Calculated properties

GGA-PBEsol run on Ta substituting for Co at the coincidence interface of Si-terminated CoSi₂(111) with β-Si₃N₄(0001), solute coverage 1 atom per 0.49 nm², 4:1 coincidence cell, 0° rotation, Si₃N₄ strained -1.2% and -1.2% (remark: the same calculation in r2SCAN missed its lab check; an idealized interface, with no sites tried inside the Si3N4; depends on the coverage, as the cell is narrow; the fracture surfaces are metastable) finished: Rice-Wang ΔW_sep per solute, solute retained on the cleaved CoSi₂ surface (< 0 embrittling) = -0.22 eV